{"formula": "AgCa4As", "sg": "#10", "xc": "HSE06+D3(BJ)", "lowest optical phonon at the zone centre (negative if imaginary) [cm⁻¹]": 41.99}